First-principles data

## Mn4Ni15Al (P4/mmm)
DFT (r2SCAN) results
Ni–Al nearest-neighbor distance: 2.49 angstrom
NN Ni–Ni separation: 2.49 angstrom
Mn–Ni nearest-neighbor distance: 2.51 angstrom